DFT results

Within r2SCAN+U, Cr2 O12 Se4 Sr1 [P2/m, monoclinic] is found to have an elastic constant (C44) of 30.1 GPa, an elastic constant (C55) of 45.0 GPa, an elastic constant (C66) of 26.7 GPa, an elastic constant (C15) of -15.0 GPa, an elastic constant (C25) of 1.0 GPa and an elastic constant (C35) of 9.6 GPa.
La1 Pd1 Rh1 Y1 [Amm2, orthorhombic] was studied in DFT (r2SCAN), where its elastic constant (C44) equals 24.7 GPa, its elastic constant (C55) equals 43.5 GPa and its elastic constant (C66) equals 31.2 GPa.
Within DFT (r2SCAN), Ag4 Pd1 Sn1 [C2/m, monoclinic] is found to have an elastic constant (C46) of 3.9 GPa.
Within DFT (r2SCAN), Ti11Se4 [C2/m] is found to have an elastic constant (C11) of 204 GPa, an elastic constant (C12) of 85.4 GPa, an elastic constant (C13) of 68.9 GPa, an elastic constant (C22) of 198 GPa, an elastic constant (C23) of 90.9 GPa and an elastic constant (C33) of 213 GPa.